Simulation summary

Crystal & System & Functional & Remark & Result \\
\hline
amorphous Ga-Zn-O with Ga:Zn = 1:5 & Zn atom (bonded to 4 O and 1 H; to 4 O without the defect; 2.22 Å from the defect) at interstitial H (charge -1; as H on metal; nearest metals Zn at 1.7 Å, Zn at 1.7 Å, Zn at 2.2 Å, Zn at 2.8 Å and Zn at 3.4 Å) & HSE06 on r2SCAN geometries & such values missed their lab check; a learned potential made the glass; usually not the lowest form at this charge; the sign means little, as η is near 1 & nuclear quadrupole coupling constant C_Q of ⁶⁷Zn -25.5 MHz \\
In-Ga-Zn oxide (amorphous, 1:3:6 metal atomic ratio) & Zn atom (bonded to 4 O at 1.87 to 2.13 Å), defect-free, quenched sample 7 & HSE06 on r2SCAN geometries & such values missed their lab check; a learned potential made the glass & nuclear quadrupole coupling constant C_Q of ⁶⁷Zn -26.4 MHz \\
In-Ga-Zn oxide (amorphous, 2:1:3 metal atomic ratio) & Zn atom (neighbours O at 1.97, 2.02 and 2.04 Å; H at 1.70 Å; nearest metal Zn at 2.99 Å; 1.7 Å from the defect) at two interstitial H from a split H2 (charge 0; as one H on metal and a hydroxyl; the metals nearest to either H are Zn at 1.7 Å, Zn at 1.8 Å, Zn at 2.2 Å, In at 2.6 Å and In at 2.8 Å) & r²SCAN & such values missed their lab check; a learned potential made the glass & nuclear quadrupole coupling constant C_Q of ⁶⁷Zn -8.2 MHz; η$_{Q}$ 0.70 \\
amorphous In-Zn-O with In:Zn = 1:3 & Zn atom (with a share of the trapped electrons; neighbours O at 1.94, 2.08 and 2.11 Å; nearest metal Zn at 2.45 Å; 2.38 Å from the defect) at interstitial H (charge -1; as a hydroxyl; nearest metals Zn at 2.4 Å, Zn at 2.4 Å, Zn at 2.7 Å, Zn at 2.8 Å and Zn at 2.9 Å) & LAK on r2SCAN geometries & such values missed their lab check; a learned potential made the glass; it may ionize in a larger cell; metals trap two of the electrons, and in HSE06 such forms are almost never as stable as charge +1; includes a lasting rearrangement of the glass & nuclear quadrupole coupling constant C_Q of ⁶⁷Zn -23.5 MHz; η$_{Q}$ 0.71 \\
amorphous Ga-Zn-O with Ga:Zn = 2:1 & Zn atom (bonded to 5 O; 3.81 Å from the defect) at interstitial H (charge +1; as a hydroxyl; nearest metals Ga at 2.4 Å, Zn at 2.5 Å, Ga at 2.5 Å, Ga at 2.6 Å and Zn at 3.3 Å) & HSE06 on r2SCAN geometries & such values missed their lab check; a learned potential made the glass & nuclear quadrupole coupling constant C_Q of ⁶⁷Zn -24.1 MHz \\
amorphous InGaZnO4 & Zn atom (bonded to 4 O; 2.82 Å from the defect) at an O vacancy holding two H (charge 0; as one H on metal and a hydroxyl; the missing O was bonded to 3 In; nearest metals In at 2.0 Å, In at 2.2 Å, In at 2.3 Å, Zn at 3.0 Å and In at 3.2 Å) & LAK on r2SCAN geometries & such values missed their lab check; a learned potential made the glass; includes a lasting rearrangement of the glass & nuclear quadrupole coupling constant C_Q of ⁶⁷Zn 24.0 MHz \\
amorphous In-Zn-O with In:Zn = 1:2 & Zn atom (bonded to 4 O; 2.88 Å from the defect) at interstitial H (charge +1; as a hydroxyl; nearest metals Zn at 2.4 Å, Zn at 2.4 Å, Zn at 2.5 Å, Zn at 2.6 Å and In at 2.6 Å) & LAK on r2SCAN geometries & such values missed their lab check; a learned potential made the glass & nuclear quadrupole coupling constant C_Q of ⁶⁷Zn 27.0 MHz \\
amorphous Ga-Zn-O with Ga:Zn = 1:2 & Zn atom (bonded to 4 O; 3.41 Å from the defect) at interstitial H (charge +1; as a hydroxyl; nearest metals Ga at 2.5 Å, Zn at 2.5 Å, Zn at 2.8 Å, Ga at 3.0 Å and Zn at 3.3 Å) & LAK on r2SCAN geometries & such values missed their lab check; a learned potential made the glass; includes a lasting rearrangement of the glass & nuclear quadrupole coupling constant C_Q of ⁶⁷Zn 41.0 MHz \\
amorphous In-Zn-O with In:Zn = 1:5 & Zn atom (neighbours O at 1.91, 1.93 and 2.02 Å; H at 1.71 Å; nearest metal Zn at 2.72 Å; 1.71 Å from the defect) at interstitial H (charge -1; as H on metal; nearest metals Zn at 1.7 Å, In at 1.9 Å, Zn at 2.7 Å, Zn at 2.8 Å and Zn at 3.0 Å) & LAK on r2SCAN geometries & such values missed their lab check; a learned potential made the glass; usually not the lowest form at this charge; includes a lasting rearrangement of the glass & nuclear quadrupole coupling constant C_Q of ⁶⁷Zn -22.5 MHz; η$_{Q}$ 0.64 \\
amorphous In-Zn-O with In:Zn = 2:1 & Zn atom (bonded to 5 O; 3.87 Å from the defect) at two interstitial H from a split H2 (charge 0; as one H on metal and a hydroxyl; the metals nearest to either H are Zn at 1.6 Å, Zn at 2.4 Å, In at 2.5 Å, Zn at 2.6 Å and In at 2.7 Å) & HSE06 on r2SCAN geometries & such values missed their lab check; a learned potential made the glass & nuclear quadrupole coupling constant C_Q of ⁶⁷Zn 16.3 MHz \\
amorphous Ga-Zn oxide (Ga:Zn = 1:1) & Zn atom (bonded to 4 O; 3.28 Å from the defect) at interstitial H (charge -1; as a hydroxyl; nearest metals Ga at 2.4 Å, Zn at 2.5 Å, Zn at 2.5 Å, Ga at 2.8 Å and Ga at 3.0 Å) & LAK on r2SCAN geometries & such values missed their lab check; a learned potential made the glass; metals trap two of the electrons & nuclear quadrupole coupling constant C_Q of ⁶⁷Zn 33.7 MHz \\